Simulation summary

We ran r²SCAN on Ba5In2Ga (space group Pbam) and found that its minimum Ba–Ga interatomic distance is 3.29 Å and its minimum Ba–In interatomic distance is 3.61 Å. When Ti2VRh5 (space group Pbam, no. 55) is calculated with r²SCAN, the minimum V–Rh interatomic distance is 2.49 Å and the minimum Ti–Rh interatomic distance is 2.58 Å. When SrRhCu2 (space group Pmmn, no. 59) is calculated with r²SCAN, the minimum Rh–Cu interatomic distance is 2.48 Å and the minimum Sr–Cu interatomic distance is 3.00 Å. When IrPdIn2 (space group P4/mmm) is calculated with r²SCAN, the minimum Ir–In interatomic distance is 2.80 Å and the minimum Pd–In interatomic distance is 2.85 Å. When AgHgInBr4 (space group C2/m, no. 12) is calculated with r2SCAN+rVV10, the minimum In–Br interatomic distance is 2.50 Å and the minimum Ag–Hg interatomic distance is 2.73 Å. When HoIrSi (space group Pnma, no. 62) is calculated with r²SCAN, the minimum Ir–Si interatomic distance is 2.46 Å and the minimum Ho–Si interatomic distance is 2.92 Å. We ran r²SCAN on SrYIO6 (space group P-31c, no. 163) and found that its minimum I–O interatomic distance is 1.88 Å, its minimum Y–O interatomic distance is 2.27 Å and its minimum Sr–O interatomic distance is 2.55 Å. When Ag12Au3Ga (space group P4/mmm, no. 123) is calculated with r²SCAN, the Ag–Ag nearest-neighbor distance is 2.87 Å, the minimum Ag–Ga interatomic distance is 2.87 Å and the minimum Ag–Au interatomic distance is 2.90 Å. When Zr2Pd2Ag (space group P4/mbm, no. 127) is calculated with r²SCAN, the minimum Zr–Pd interatomic distance is 2.69 Å and the minimum Pd–Ag interatomic distance is 2.94 Å. When La2Pm3PuN6 (space group C2/m, no. 12) is calculated with r²SCAN, the minimum Pu–N interatomic distance is 2.47 Å, the minimum Pm–N interatomic distance is 2.52 Å and the minimum La–N interatomic distance is 2.61 Å. When Li3La3PbSn2 (space group P-62m, no. 189) is calculated with r²SCAN, the minimum Li–Pb interatomic distance is 3.00 Å, the minimum Li–Sn interatomic distance is 3.05 Å and the minimum La–Pb interatomic distance is 3.32 Å. We ran r²SCAN on Ca2Ag (space group I4/mcm, no. 140) and found that its minimum Ca–Ag interatomic distance is 3.22 Å. We ran r2SCAN+U on BiMgFeO5 (space group P21/c) and found that its minimum Fe–O interatomic distance is 1.90 Å, its minimum Mg–O interatomic distance is 1.98 Å and its minimum Bi–O interatomic distance is 2.05 Å. We ran r²SCAN on LiCr5S8 (space group Cm) and found that its minimum Cr–S interatomic distance is 2.34 Å and its minimum Li–S interatomic distance is 2.54 Å. When MgRuB4 (space group Pbam) is calculated with r²SCAN, the B–B nearest-neighbor distance is 1.68 Å, the minimum Ru–B interatomic distance is 2.22 Å and the minimum Mg–B interatomic distance is 2.54 Å. We ran r²SCAN on AgAl (space group R-3m, no. 166) and found that its minimum Ag–Al interatomic distance is 2.74 Å.